Calculated properties

With HSE (33% exact exchange), we obtain for SnS–SnSe alloy (35% SnSe) doped with Na to 10^18.62 cm⁻³ and grown at 200 °C at anion share 1 an acceptor ionization energy of 0.00196 eV.
With HSE06 with charged-cell correction, we obtain for WSe2 grown in a hydrogen ambient (10^−3.5 bar, 1100 °C, anion share 0.15) with As at a doping level of 10^19.7 cm⁻³ and given a post-growth anneal at 425 °C an acceptor ionization energy of 0.158 eV.
With VASP (PBEsol with hybrid band edges), we obtain for GaN–AlN alloy (30% AlN) doped with Mg to 10^16.8 cm⁻³ and grown at 600 °C at anion share 1 an acceptor ionization energy of 0.736 eV.
Calculations on WS2 with 30% WSe2, doped with 10^20.55 cm⁻³ Nb, grown at 1100 °C with anion share 0.8 and 10^0 bar of hydrogen with HSE06 with charged-cell correction (remark: hydrogen from H2 or its compound with the anion, whichever gives it the lower chemical potential) yield an acceptor ionization energy of 0.166 eV.
Calculations on magnesium-doped c-GaN with a doping level of 10^16 cm⁻³, grown in 10^−1 bar of hydrogen at 1000 °C (anion share 1) and post-annealed at 650 °C with VASP (PBEsol with hybrid band edges) (remark: hydrogen from H2 or its compound with the anion, whichever gives it the lower chemical potential) yield an acceptor ionization energy of 0.127 eV.
With VASP (PBEsol with hybrid band edges), we obtain for AlSb incorporating 10% GaSb and 10^19.33 germanium atoms per cm³, grown at 700 °C with anion share 0 under a hydrogen pressure of 10^−3 bar and subsequently heat-treated at 350 °C an acceptor ionization energy of 0.0290 eV and a log10 of the solubility limit in cm⁻³ of 19.76.
Calculations on SnS with 10^18.8 thallium dopant atoms per cubic centimetre, synthesized at 350 °C with the anion share set to 1 with HSE (33% exact exchange) with charged-cell correction yield an acceptor ionization energy of 0.00138 eV.
With VASP (PBEsol with hybrid band edges), we obtain for GeO2 with 10^17 aluminum dopant atoms per cubic centimetre, synthesized at 900 °C with the anion share set to 1 an acceptor ionization energy of 0.313 eV.
With VASP (PBEsol with hybrid band edges), we obtain for CuScO2 doped to 10^20.7 cm⁻³ with zinc, grown at 1100 °C in 10^0 bar of hydrogen with anion and copper shares of 1 and 0.5 respectively, and subsequently annealed at 400 °C (remark: hydrogen from H2 or its compound with the anion, whichever gives it the lower chemical potential) an acceptor ionization energy of 0.256 eV.
With HSE (25% exact exchange, 33% in cubic BN), we obtain for BAs with 10^18.65 beryllium dopant atoms per cubic centimetre, synthesized at 900 °C with the anion share set to 0.24 an acceptor ionization energy of 0.0488 eV.
With our DFT code (r2SCAN), we obtain for Cu2O, doped with 10^16.1 cm⁻³ Be, grown at 1100 °C with anion share 1 an acceptor ionization energy of 0.145 eV, a log10 of the solubility limit in cm⁻³ of 13.29 and a thermodynamic supersaturation of 0.766 eV.
Calculations on CuGaSe2 with 40% CuGaS2, doped with 10^20.7 cm⁻³ Zn, grown at 950 °C with anion share 1 and copper share 1 with VASP (PBEsol) yield an acceptor ionization energy of 0.0585 eV and a thermodynamic supersaturation of -0.243 eV.
Calculations on ZnTe with 11% ZnSe, doped with 10^17.62 cm⁻³ P, grown at 1000 °C with anion share 0.31 with HSE (33% exact exchange) yield an acceptor ionization energy of 0.0836 eV.
With HSE06 (33% exact exchange in cubic BN) with charge corrections, we obtain for beryllium-doped c-BN with a doping level of 10^18.7 cm⁻³, grown in 10^−3.5 bar of hydrogen at 1700 °C (anion share 1) and post-annealed at 575 °C (remark: hydrogen from H2 or its compound with the anion, whichever gives it the lower chemical potential) an acceptor ionization energy of 0.251 eV.
Calculations on CuGaS2:Zn (50% CuGaSe2, [Zn] = 10^19 cm⁻³, growth temperature 850 °C, anion share 1, Cu share 1) with VASP (PBEsol) yield an acceptor ionization energy of 0.0630 eV and a thermodynamic supersaturation of -0.565 eV.
Calculations on Ga2O3 with 10^19.3 magnesium dopant atoms per cubic centimetre, synthesized at 1300 °C with the anion share set to 0 with our DFT code (r2SCAN) yield an acceptor ionization energy of 0.385 eV.
Calculations on the 4H polytype of SiC containing 10^19.6 Al dopant atoms/cm³ after growth at 1700 °C with anion share 0.8 with HSE06 with charged-cell correction yield an acceptor ionization energy of 0.213 eV.
Calculations on GaSb with 20% GaAs, doped with 10^19.2 cm⁻³ Zn, grown at 680 °C with anion share 0.42 with HSE (33% exact exchange) with PBEsol spin-orbit shift yield an acceptor ionization energy of 0.0132 eV.
Calculations on GeO2 with 5% SnO2, doped with 10^15 cm⁻³ In, grown at 1050 °C with anion share 1 and 10^0 bar of hydrogen, annealed at 750 °C with VASP (PBEsol with hybrid band edges) (remark: hydrogen from H2 or its compound with the anion, whichever gives it the lower chemical potential) yield an acceptor ionization energy of 0.118 eV.
Calculations on WS2 with 10^20.38 niobium dopant atoms per cubic centimetre, synthesized at 1100 °C with the anion share set to 0.75 with HSE06 with charged-cell correction yield an acceptor ionization energy of 0.177 eV.
Calculations on B-doped Si (10^20 cm⁻³) grown at 1200 °C with HSE (25% exact exchange in Si, 33% in Ge) yield an acceptor ionization energy of 0.0283 eV.
With HSE (33% exact exchange) with charged-cell correction, we obtain for GaP grown in a hydrogen ambient (10^−1 bar, 950 °C, anion share 0.5) with Zn at a doping level of 10^19.3 cm⁻³ and given a post-growth anneal at 550 °C an acceptor ionization energy of 0.0474 eV.
With HSE (33% exact exchange), we obtain for cubic AlN, doped with 10^16.2 cm⁻³ Mg, grown at 1200 °C with anion share 1 an acceptor ionization energy of 1.08 eV.
Calculations on CdTe with 50% ZnTe, doped with 10^20.6 cm⁻³ Li, grown at 1000 °C with anion share 1 and 10^0 bar of hydrogen, annealed at 600 °C with HSE (33% exact exchange) with PBEsol spin-orbit shift yield an acceptor ionization energy of 0.0472 eV.